First-principles data

| Crystal | Symmetry | System | Theory | Result |
|---|---|---|---|---|
| CrIrPt2 | P4/mmm | Zn substituting for Pt, 1 in 16 | GAM | near-Fermi-level density of states (DOS, window half-width ≈ 0.4 eV) 1.080 states/eV per atom; spin polarization near E$_F$ 49.42 %; M$_{tot}$ per cell 19.34 Bohr magnetons; highest spin magnetic moment among all atomic sites 2.829 Bohr magnetons |
| YbIr2 | Fd-3m | - | r2SCAN-L | near-Fermi-level density of states (DOS, window half-width ≈ 0.4 eV) 0.865 states/eV per atom |